DFT results

(Br₂)(Cl₂)(ICl₃) [P1] was studied in r²SCAN, where its electronic part of the relative permittivity at the r²SCAN level equals 4.85. Cs₂S₂O₇ [C2] was studied in r²SCAN, where its electronic part of the relative permittivity at the r²SCAN level equals 2.15. stannite Cu2ZnSiTe4 [I-42m] was studied in r²SCAN, where its electronic part of the relative permittivity at the r²SCAN level equals 10.75. Pd₂SeS₃ [P1] was studied in r²SCAN, where its electronic part of the relative permittivity at the r²SCAN level equals 12.02. Sr₅Sn₂P₆ [Pbam] was studied in r²SCAN, where its electronic part of the relative permittivity at the r²SCAN level equals 8.54. ilmenite-type TlSbO3 [R-3] was studied in r²SCAN, where its electronic part of the relative permittivity at the r²SCAN level equals 4.25. Sr₂ScF₇ [P2₁/c] was studied in r²SCAN, where its electronic part of the relative permittivity at the r²SCAN level equals 2.36. Within r²SCAN, Tl₂LuYO₄ [P3m1] is found to have an electronic part of the relative permittivity at the r²SCAN level of 6.23. Within r²SCAN, LiAsSe₂ [R-3] is found to have an electronic part of the relative permittivity at the r²SCAN level of 6.99. RbCuC2 [P42/mmc] was studied in r²SCAN, where its electronic part of the relative permittivity at the r²SCAN level equals 3.61. NaBF₄ [P-4] was studied in r²SCAN, where its electronic part of the relative permittivity at the r²SCAN level equals 1.74. Within r²SCAN, KBr2F [P4/mmm] is found to have an electronic part of the relative permittivity at the r²SCAN level of 3.36.